DFT results

Q: What does RPBE give for a single ruthenium adatom on Co(0001) whose surface layer is a quarter Ag (remark: the added element's arrangement is assumed)?
A: The shortest adatom–Co bond length at the saddle point of the hop with the lowest activation energy is 2.24 Å, the saddle-point height over the outermost atom of the clean surface, lowest-energy hopping path is 1.22 Å, the Bader charge at the transition state for the most favourable hop is -0.02 e and the abs(ms) of the adatom from Hirshfeld partitioning, saddle point of the lowest-barrier hop is 2.28 μ_B.